Computed values

amorphous InGa3Zn2O8 with an amorphous Al2O3 overlayer, O atom (bonded to 2 Al at 1.74 to 1.82 Å and 1 Ga at 1.83 Å; 4.8 Å from the defect's centre; 0.2 Å into the amorphous Al2O3 from the interface) at an O vacancy (charge 0; 0.2 Å into the amorphous InGa3Zn2O8 from the interface) in a stack by DFT-HSE06 (remark: one small model of the interface) -> q_O (IAO, ground state) -0.87 e
amorphous SiO2 with an amorphous ZrO2 overlayer, O atom (bonded to 3 Zr at 2.06 to 2.13 Å; 2.6 Å from the defect's centre; 2.1 Å into the amorphous ZrO2 from the interface) at interstitial H (charge -1; 0.4 Å into the amorphous SiO2 from the interface) in a stack by DFT-HSE06 (remark: one small model of the interface; includes a wider rearrangement of the stack) -> q_O (IAO, ground state) -0.78 e
Ge(001) with an overlayer of GeO2, O atom (bonded to 2 Ge at 1.72 to 1.77 Å with an angle of 130°; 1.8 Å from the defect's centre; 5.3 Å into the amorphous GeO2 from the interface) at a Ge dangling bond (backed by three O) (charge 0; spin moment 1 μB; 3.6 Å into the amorphous GeO2 from the interface) in a stack by DFT-HSE06 (remark: one small model of the interface) -> q_O (IAO, ground state) -0.80 e
SiO2 on the polar faces of 4H-SiC (model 4), O atom (bonded to 1 H at 0.97 Å and 2 Si at 1.76 to 1.87 Å; bonded to the added H; 1.0 Å into the amorphous SiO2 from the interface at the Si face (0001) of 4H-SiC) at a regular C-C bond with added 2 H (charge +2; 0.1 Å into the 4H-SiC from the interface at the Si face (0001) of 4H-SiC) in a stack by DFT-HSE06 (remark: one small model of the interface; a bond of the stack has broken; the named bond stays whole, and another breaks) -> q_O (IAO, ground state) -0.74 e
interface model of monoclinic HfO2(001) on a-SiO2, O atom (bonded to 1 Si at 1.61 Å and 2 Hf at 2.20 to 2.21 Å; 2.4 Å from the defect's centre; 0.1 Å into the amorphous SiO2 from the interface) at an O vacancy (charge 0; 0.7 Å into the monoclinic HfO2 from the interface) in a stack by DFT-HSE06 (remark: one small model of the interface) -> q_O (IAO, ground state) -0.85 e
amorphous InGaZn4O7 with an amorphous Al2O3 overlayer, O atom (bonded to 2 Al at 1.79 to 1.80 Å and 1 Zn at 1.92 Å; bonded to the added Zn; 2.4 Å into the amorphous Al2O3 from the interface) at Zn on Al's site (charge -1; 2.1 Å into the amorphous Al2O3 from the interface) in a stack by DFT-HSE06 (remark: one small model of the interface) -> q_O (IAO, ground state) -1.02 e
Si(001) with an overlayer of HfO2, O atom (bonded to 2 Si at 1.68 to 1.69 Å and 1 Hf at 2.72 Å; 4.3 Å from the defect's centre; 0.4 Å into the amorphous HfO2 from the interface) at a Si dangling bond (backed by three Si) with N in place of the Si (charge 0; 1.0 Å into the Si from the interface) in a stack by DFT-HSE06 (remark: one small model of the interface) -> q_O (IAO, ground state) -0.89 e
Si(001) with an overlayer of Si4O5N2, O atom (bonded to 2 Si at 1.62 to 1.67 Å with an angle of 129°; 1.9 Å from the defect's centre; 5.2 Å into the amorphous Si4O5N2 from the other interface) at a Si dangling bond (backed by two N and one O) with added F (charge 0; 4.1 Å into the amorphous Si4O5N2 from the interface) in a stack by DFT-HSE06 (remark: one small model of the interface) -> q_O (IAO, ground state) -0.90 e
Si(110) with an overlayer of SiO2, O atom (bonded to 2 Si at 1.64 to 1.67 Å with an angle of 141°; 2.6 Å from the defect's centre; 0.4 Å into the Si from the interface) at a Si vacancy (charge -1; spin moment 1 μB; 2.9 Å into the Si from the interface) in a stack by DFT-HSE06 (remark: one small model of the interface) -> q_O (IAO, ground state) -0.90 e
(100)-oriented orthorhombic Hf0.5Zr0.5O2 on amorphous SiO2, O atom (bonded to 1 Hf at 1.92 Å and 1 Zr at 1.97 Å with an angle of 118°; 2.6 Å from the defect's centre; 0.4 Å into the orthorhombic Hf0.5Zr0.5O2 from the interface) at an O vacancy (charge -2; 3.0 Å into the orthorhombic Hf0.5Zr0.5O2 from the interface) in a stack by DFT-HSE06 (remark: one small model of the interface; the alloy is an ordered stand-in) -> q_O (IAO, ground state) -0.70 e
SiO2 on the polar planes of GaN, O atom (bonded to 1 Si at 1.66 Å and 2 Ga at 1.93 to 2.02 Å; 2.9 Å from the defect's centre; 0.6 Å into the amorphous SiO2 from the interface at the Ga face (0001) of GaN) at an N vacancy with added F (charge +2; 1.4 Å into the GaN from the interface at the Ga face (0001) of GaN) in a stack by DFT-HSE06 (remark: one small model of the interface) -> q_O (IAO, ground state) -0.79 e
amorphous In3GaZn2O8 with an amorphous Al2O3 overlayer, O atom (bonded to 1 H at 0.97 Å, 1 Al at 2.08 Å, 1 Zn at 2.08 Å and 1 Ga at 2.12 Å; bonded to the added H; 0.6 Å into the amorphous In3GaZn2O8 from the interface) at Ti on In's site with added H (charge +2; 1.9 Å into the amorphous In3GaZn2O8 from the interface) in a stack by DFT-HSE06 (remark: one small model of the interface) -> q_O (IAO, ground state) -0.84 e